According to HSE06 (partly with r²SCAN force constants) + T-matrix and Boltzmann transport, an I substitutional on C (I(C)) in 3C-SiC [F-43m, No. 216] (q = +1, no scattering by free electrons or holes) (remark: the same calculation in r2SCAN missed its lab check on dopants that give free carriers; the defect's scattering is probably a little low; may not be converged in the phonon mesh; rough, as it's largely extrapolated to long waves; from a small supercell, whose images affect the defect strongly) has a κL at room temperature with 1 × 10²¹ defects/cm³ of 53.5 W m⁻¹ K⁻¹.